Calculated properties

Fe8Co3Pt2Ni3 in Amm2 was studied in PET-OMat-S (machine-learned potential), where its shear modulus (Hill average) equals 62.68 GPa, its Young's modulus (Hill average) equals 167.2 GPa, its Poisson's ratio (Hill average) equals 0.334, its longitudinal speed of sound in a polycrystal equals 4.944 km/s, its transverse speed of sound in a polycrystal equals 2.471 km/s and its elastic Debye temperature equals 360.2 K.
CsCl-type VRu (initial space group P4/mmm) was studied in RPA@r2SCAN, where its energy of formation equals -0.29 eV/atom.